{"compound": "MgAs2", "space_group": "I4122", "system": "at 1 GPa", "method": "r2SCAN meta-GGA", "remark": "without LO-TO splitting", "ω_max(Γ) [cm⁻¹]": 302}
{"compound": "Pd7In", "space_group": "No. 139", "method": "HSE06 hybrid DFT", "lowest optical-branch frequency at the BZ center (negative for an imaginary mode) [cm⁻¹]": 91.48}
{"compound": "Sr2CdP2", "space_group": "No. 36", "method": "MS0", "me* [mₑ]": 0.20}
{"compound": "GdHBr2", "space_group": "P63/mmc", "method": "HSE06+D3(BJ)", "c33 [GPa]": 40.85, "c44 [GPa]": 10.77, "maximum spin magnetic moment on a single atom [μB]": 6.855, "Poisson's ratio from the Hill-averaged bulk and shear moduli": 0.232}
{"compound": "TiPtCuAl", "space_group": "No. 216", "method": "r2SCAN meta-GGA", "cell volume per atom [Å3/atom]": 14.3}
{"compound": "ZnAl2SeTe3", "space_group": "No. 1", "system": "uniaxial [001] strain of -2.25%", "method": "r2SCAN meta-GGA", "remark": "without LO-TO splitting", "ω_max(Γ) [cm⁻¹]": 351}
{"compound": "Nb3Mo5", "space_group": "No. 229", "method": "revTPSS", "electronic DOS in a window of about ±0.2 eV centered on the Fermi energy [states/eV per atom]": 0.508}
{"compound": "BaCuScSe3", "space_group": "P21/m", "method": "PET-MAD-S 1.6 (machine-learned potential)", "cell volume per atom [Å3/atom]": 25.2}
{"compound": "NbPt3", "space_group": "No. 221", "system": "(001) biaxial strain, ε = +0.5%", "method": "HSE06 hybrid DFT", "lowest optical-branch frequency at the BZ center (negative for an imaginary mode) [cm⁻¹]": 100.5}
{"compound": "Ru3Rh2Ag", "space_group": "No. 156", "method": "DFT (PBEsol)", "remark": "without LO-TO splitting", "ω_max(Γ) [cm⁻¹]": 242}
{"compound": "Ti2ZnN", "space_group": "No. 166", "method": "DFT (PBEsol)", "Debye temperature ΘD from the average sound velocity [K]": 522.0}
{"compound": "delafossite copper gallium oxide", "method": "SCAN", "remark": "doubtful: it includes the strain energy of another functional's geometry", "formation energy [eV/atom]": -1.54}